[r2SCAN] an extra Zn atom in amorphous SiOₓ with x = 1.75, charge 0, mean over cells' lowest sites (remark: this method missed its lab check; the glass is a bond-switching model): distance from Zn to its nearest neighbor = 3.53 angstrom
[r2SCAN] additional Zn atom in porous low-k organosilicate (SiCOH) containing two CH3 groups for every three Si, charge state 0, ground-state site in each structural model, averaged over models (remark: this method missed its lab check; the glass is a bond-switching model): distance from Zn to its nearest neighbor = 3.29 angstrom